Q: What does hybrid DFT (HSE06) give for substitutional copper in diamond-cubic Ge [Fd$\bar{3}$m] (at the measured lattice, charge -2, spin 1/2, about Cs symmetry, nucleus: Ge with 1 Cu at 2.30 Å and 3 Ge at 2.43 to 2.47 Å, 3.73 Å from the atom with the most spin, mean of 2 alike) (remark: probably depends on the cell's size; sensitive to the k-mesh)?
A: The Voronoi spin population of the atom is 0.047 electrons, the s-projected spin magnetization within the atom's PAW sphere is 0.006 electrons, the integrated p spin density inside the atomic PAW sphere is 0.021 electrons and the integrated d spin density inside the atomic PAW sphere is 0.002 electrons.

Task: estimate the hybrid DFT (HSE06) result for the oxygen-oxygen pair (O$_{\mathrm{i}}$–O$_{\mathrm{i}}$) in cubic O$_3$Y$_2$ [Ia$\bar{3}$] (charge -1, spin 1/2, about C1 symmetry, nucleus: Y with 7 O at 2.22 to 2.47 Å, 2.31 Å from the atom with the most spin) (remark: this charge is never the stable one).
Answer: Voronoi spin population of the atom 0.009 electrons, s-projected spin magnetization within the atom's PAW sphere 0.001 electrons, integrated p spin density inside the atomic PAW sphere 0.009 electrons, integrated d spin density inside the atomic PAW sphere 0.010 electrons and N$_f$↑ − N$_f$↓ in the atom's PAW sphere 0.003 electrons

Task: estimate the r2SCAN on HSE06 geometries result for the tantalum-strontium pair (Ta$_{\mathrm{Zr}}$–Sr$_{\mathrm{Zr}}$) in monoclinic O$_2$Zr (charge 0, spin 1/2, about C1 symmetry, nucleus: Zr with 7 O at 2.04 to 2.31 Å, 3.91 Å from the atom with the most spin) (remark: this charge is never the stable one).
Answer: Voronoi spin population of the atom 0.006 electrons

Q: What does PBEsol on HSE06 geometries give for Si on In's site next to a vacancy of In in zinc-blende InP [F-43m] (charge -1, spin 1/2, about C1 symmetry, nucleus: Si with 4 P at 2.24 to 2.33 Å, part of the defect, 4.98 Å from the atom with the most spin)?
A: The Voronoi spin population of the atom is 0.000 electrons.

Task: estimate the r2SCAN on HSE06 geometries result for the yttrium-hafnium pair (Y$_{\mathrm{Al}}$–Hf$_{\mathrm{Al}}$) in alpha-Al$_2$O$_3$ [R$\bar{3}$c] (charge 0, spin 1/2, about C3 symmetry, nucleus: Hf with 6 O at 2.04 to 2.14 Å, part of the defect and with the most spin).
Answer: Voronoi spin population of the atom 0.506 electrons

Task: estimate the hybrid DFT (HSE06) result for rhenium at an interstitial site in diamond cubic Si (charge 0, spin 1/2, about D2 symmetry, nucleus: Si with 4 Si at 2.35 to 2.39 Å and 1 Re at 2.72 Å, 2.72 Å from the atom with the most spin, mean of 2 alike, the higher in axial coupling's size of 2 such).
Answer: Voronoi spin population of the atom 0.007 electrons, s-projected spin magnetization within the atom's PAW sphere -0.003 electrons, integrated p spin density inside the atomic PAW sphere -0.010 electrons and integrated d spin density inside the atomic PAW sphere 0.007 electrons

Q: What does DD-PBE0 on HSE06 geometries give for iron substituting for germanium in rutile GeO$_2$ [P4$_2$/mnm] (charge +1, spin 3/2, about D2h symmetry, nucleus: Ge with 6 O at 1.87 to 1.97 Å, 3.47 Å from the atom with the most spin, mean of 4 alike)?
A: The Voronoi spin population of the atom is 0.001 electrons.

Q: What does hybrid DFT (HSE06) give for the strontium-fluorine pair (Sr$_{\mathrm{La}}$–F$_{\mathrm{O}}$) in hexagonal La$_2$O$_3$ (charge +1, spin 1/2, on the O site with 6 La at a mean 2.73 Å, about C1 symmetry, nucleus: La with 7 O at 2.31 to 2.83 Å, 2.83 Å from the atom with the most spin) (remark: a lower, rearranged state exists)?
A: The Voronoi spin population of the atom is -0.002 electrons, the integrated p spin density inside the atomic PAW sphere is 0.001 electrons, the integrated d spin density inside the atomic PAW sphere is -0.002 electrons and the N$_f$↑ − N$_f$↓ in the atom's PAW sphere is 0.001 electrons.

Q: What does PBEsol on HSE06 geometries give for the vacancy-silicon pair (V$_{\mathrm{O}}$–Si$_{\mathrm{Hf}}$) in HfO$_2$ [Pca2$_1$] (charge -3, spin 1/2, on the O site with 3 Hf at a mean 2.10 Å, about C1 symmetry, nucleus: Hf with 7 O at 2.06 to 2.26 Å, 5.48 Å from the atom with the most spin) (remark: the electron may be partly the host's own)?
A: The Voronoi spin population of the atom is 0.010 electrons.

Task: estimate the DD-PBE0 on HSE06 geometries result for the titanium-phosphorus pair (Ti$_{\mathrm{Si}}$–P$_{\mathrm{Si}}$) in beta-N$_4$Si$_3$ (charge -2, spin 1/2, about C1 symmetry, nucleus: Si with 4 N at 1.67 to 1.77 Å, 2.96 Å from the atom with the most spin).
Answer: Voronoi spin population of the atom 0.005 electrons

Task: estimate the r2SCAN on HSE06 geometries result for Be on Ga's site next to a vacancy of As in zinc-blende GaAs [F-43m] (charge +1, spin 1/2, about Cs symmetry, nucleus: Ga with 4 As at 2.45 to 2.48 Å, 4.04 Å from the atom with the most spin, mean of 2 alike) (remark: this charge is never the stable one).
Answer: Voronoi spin population of the atom 0.017 electrons

Task: estimate the PBEsol on HSE06 geometries result for Fe on Ga's site next to interstitial F in wurtzite GaN [P63mc] (charge -1, spin 5/2, about Cs symmetry, nucleus: Fe with 1 F at 1.95 Å and 4 N at 1.98 to 2.06 Å, part of the defect and with the most spin).
Answer: Voronoi spin population of the atom 3.868 electrons